DFT results

Crystal; Space group; experiment; Theory; Result
Ba2Fe4Cr2O11 (barium iron chromium oxide); R-3c; -; r²SCAN+U; "crystallographic density Dx 4.82 g/cm^3; energy relative to competing phases 7 meV/atom"
Cs2CoH7 (cesium cobalt hydride); P-42m; -; DFT (r2SCAN); "crystallographic density Dx 3.01 g/cm^3; energy of cohesion 2.40 eV atom⁻¹"
thallium indium sulfide-II; -; -; r²SCAN+rVV10; "crystallographic density Dx 6.68 g/cm^3; energy relative to competing phases -29 meV/atom; energy of cohesion 3.48 eV atom⁻¹"
Rb2HgMnF6 (rubidium mercury manganese fluoride); Fm-3m; -; r²SCAN+U; "crystallographic density Dx 5.34 g/cm^3; energy relative to competing phases 53 meV/atom"
Be2Ga2O5 (beryllium gallium oxide); C2/c; -; DFT (r2SCAN); "crystallographic density Dx 5.05 g/cm^3; energy relative to competing phases 102 meV/atom; energy of cohesion 5.43 eV atom⁻¹"
BaAgCuS2 (barium silver copper sulfide); P4/nmm; -; DFT (r2SCAN); "crystallographic density Dx 5.92 g/cm^3; energy of cohesion 4.00 eV atom⁻¹"
Zr2Ir5AlB2 (zirconium iridium aluminum boride); P4/mbm; -; DFT (r2SCAN); "crystallographic density Dx 14.45 g/cm^3; energy relative to competing phases 53 meV/atom; energy of cohesion 7.20 eV atom⁻¹; density of states at the Fermi level 0.31 per eV per atom"
KAuCl4; I4/mcm; KAuCl4 (monoclinic, P21/c): density = 3.75 g/cm³; DFT (PBE); "crystallographic density Dx 3.33 g/cm^3; energy relative to competing phases 22 meV/atom; energy of cohesion 2.56 eV atom⁻¹"